Computed values

formula, symmetry, method, result
NaScTe2, R-3m, r²SCAN+rVV10, bulk modulus B 37 GPa
Cu2ZnGeTe4, I-4, HSE06+D3, magnetic moment 0.00 μ_B/atom
Zn₄MgTe₅, #156, r²SCAN, shear modulus of elasticity 21 GPa; modulus of elasticity 55 GPa
TcSc₂Si₂, #127, r²SCAN, formation energy from the elements -0.82 eV atom⁻¹